First-principles data

rhombohedral SrBi2HfO6 [No. 146] was studied in HSE06 (remark: without LO-TO splitting), where its highest optical phonon frequency at Γ equals 643 cm^-1.